DFT results

According to r²SCAN ΔSCF on r²SCAN+rVV10 geometries, a surface Al atom (bonded to 4 O, and to Cl of the adsorbate; 1.0 Å below the adsorbate-free surface's top heavy atom) beside reacted TiCl4 (split into Cl3Ti (on Al and O) and Cl (on Al)) on pristine surface of amorphous Al2O3 (coverage = 0.90/nm2) (remark: its lab check passed, but had no case like this; one small patch, and a learned potential made the glass; other products may be lower) has an aluminum 2p3/2 core-electron binding energy shift (ΔCEBE) from the same level in the substrate of 0.39 eV, an initial-state term of ΔE_B(Al 2p3/2) relative to the substrate line of 0.48 eV and an Al 2p3/2 XPS shift due to final-state effects, measured from the substrate's own peak of -0.09 eV.